Calculations on a C_{Al}-La_{Al} pair in α-Al₂O₃ in R3̄c (charge +1, atom: Al with 6 O at 1.79 to 2.25 Å, 3.1 Å from the defect) with HSE06 ΔSCF on r2SCAN geometries (remark: such values missed their lab check, which had only other elements) yield an Al 2p BE shift vs. pristine crystal of 0.64 eV.
Calculations on an Al atom (bonded to 3 O at 1.76 to 1.80 Å and 1 Al at 2.72 Å; 1.6 Å from the defect's centre; 3.1 Å into the amorphous Al2O3 from the interface) at an O vacancy (charge 0; 3.1 Å into the amorphous Al2O3 from the interface) in a stack of non-crystalline HfO₂ layer over a non-crystalline Al₂O₃ underlayer with r2SCAN ΔSCF on HSE06 geometries (remark: atoms' shifts narrowly missed their lab check; one small model of the interface; the frozen core made Al's shifts 12% off in test molecules) yield a core-level shift (CLS) of Al 2p from its mean binding energy inside the pristine (defect-free) amorphous Al₂O₃ of -0.62 eV.